Calculated properties

Task: estimate the r2SCAN result for the (110) surface plane of HfTiCu (I4mm) (10.7 Å film).
Answer: electron work function 4.00 eV